First-principles data

Task: estimate the transition-state theory on HSE06-D3(BJ)//r2SCAN+rVV10 result for HfCl4 adsorbed on a full inhibitor layer of 1,2,4-triazole (bound by triazole + OH* → C2H2N3* + H2O; 4.2 per nm²), less one molecule per cell, on a-HfO₂ (6.7 OH/nm²) (1.19 nm² cell, gas at 10 Pa) (remark: not checked against measurements; one patch of a glass that a learned potential made; the adsorbed precursor has a lower state, perhaps behind a barrier; with estimated vibrations).
Answer: log₁₀ of the equilibrium fractional surface coverage of the undissociated molecule at 250 °C, reactions excluded 0.0

Task: estimate the r2SCAN+rVV10 result for the reaction C6H11O* + H* → C6H12O at a full inhibitor layer of 3-hexyne (bound by hexyne + H* → C6H11*; 3.1 per nm²) on TiN(111) ending in a complete oxygen layer at the would-be nitrogen sites, with every third O atom bonded to H (1.62 nm² cell) (remark: this method missed its lab check on layers' densities and losses).
Answer: activation barrier 1.82 eV, energy change of reaction, with the products still adsorbed 1.66 eV, overall reaction energy to the desorbed, non-interacting products 2.56 eV and desorption energy E_des of the gas-phase product 0.91 eV

Q: What does transition-state theory on r2SCAN+rVV10 give for HfCl4 adsorbed on a full inhibitor layer of (dimethylamino)trimethylsilane (bound by SiMe3(NMe2) → SiC3H9* + C2H6N*; 1.1 per nm²), less one molecule per cell, on Ru(0001) with a (2×2) overlayer of 0.25 ML O in hcp hollow sites (1.76 nm² cell, gas at 10 Pa) (remark: not checked against measurements; with estimated vibrations)?
A: The log₁₀ of the equilibrium fractional surface coverage of the undissociated molecule at 250 °C, reactions excluded is 0.0.

Q: What does transition-state theory on ωB97M-V//r2SCAN+rVV10 give for the reaction OMe* + HfCl4 → Cl* + HfCl3(OMe) on α-cristobalite SiO₂(101) surface with 4.9 OCH₃ groups per nm² (1.63 nm² cell, gas at 10 Pa) (remark: r2SCAN+rVV10 missed its lab check on sticking probabilities)?
A: The Arrhenius parameter Ea for the rate constant from the adsorbed state at 250 °C is 1.40 eV, the log10[k(250 °C)/s⁻¹] for the adsorbed precursor state reacting is -2.2, the log10(k_−1/s⁻¹) for the reverse step at 250 °C is 9.2 and the log10 γ (γ = reaction probability per collision) at 250 °C is -8.5.

Task: estimate the transition-state theory on optB88-vdW//r2SCAN+rVV10 result for H2 adsorbed on a full inhibitor layer of 1,3-dimethylimidazol-2-ylidene (bound by IMe → C5H7N2* + ½ H2; 3.4 per nm²) on W(110) (clean surface) (1.48 nm² cell) (remark: r2SCAN+rVV10 missed its lab check on layers' densities and losses).
Answer: base-10 logarithm of the rate constant for desorption of the intact molecule in s⁻¹ at 150 °C 12.4, base-10 logarithm of the rate constant for desorption of the intact molecule in s⁻¹ at 250 °C 12.4, base-10 logarithm of the rate constant for desorption of the intact molecule in s⁻¹ at 350 °C 12.4 and base-10 logarithm of the rate constant for desorption of the intact molecule in s⁻¹ at 450 °C 12.3

Task: estimate the transition-state theory on rev-vdW-DF2//r2SCAN+rVV10 result for the reaction Mo(PhEt)2 → Mo(PhEt)* + PhEt* (Mo(PhEt)2 = bis(ethylbenzene)molybdenum) on Cu(111) (clean surface) (1.48 nm² cell, gas at 10 Pa) (remark: this method missed its lab check on sticking probabilities; a structure isn't fully relaxed; crowded by its periodic images; the adsorbed molecule is an ion; the path was followed in a higher electronic state; the saddle covers only part of the step).
Answer: log10 of the forward turnover frequency in s⁻¹ at 250 °C, neglecting the reverse reaction -3.1